Computed values

Compound; Symmetry; System; Functional; Remark; Volume [Å³ per atom]
Ge1 O4 Ti1; P63, hexagonal; -; rigid-ion Morse (force field); doubtful; 22
S1 Se1 W1; P3m1, trigonal; +1.5% uniaxial strain along [11-20]; PBE+D3(BJ); -; 19
Co1 Ge2 Pt3 Si2; Pm, monoclinic; -; DFT (PBE); -; 15
In1 N5 Sc4; I4/mmm, tetragonal; +0.75% biaxial strain in the (001) plane; SevenNet-l3i5+D3(BJ) (machine-learned potential); -; 12